With DFT (r2SCAN), we obtain for trigonal Sr3Ga3Ge2TaO14 (P321) (+3% (0001) biaxial strain) an electron band mass of 0.42 m_0. With rev-vdW-DF2, we obtain for tetragonal AsGaO3 (P4mm) (remark: without LO-TO splitting) a highest Γ-point phonon frequency of 694 1/cm. With DFT (r2SCAN), we obtain for Ta2NbRe4 (C2/m) a mean distance d_avg of the 8 nearest atoms from the Nb site of 2.750 angstrom. With CHGNet 0.3.0 (machine-learned potential), we obtain for orthorhombic Nb5Ir7 (Pmm2) (under uniaxial strain of +2.4% in the [010] direction, other dimensions fixed) (remark: doubtful: it relaxed to a cell whose proportions differ from the given one's by over 8%) a strain energy per atom of 8.090 meV per atom and a σ (uniaxial, tension positive) of 6.556 GPa.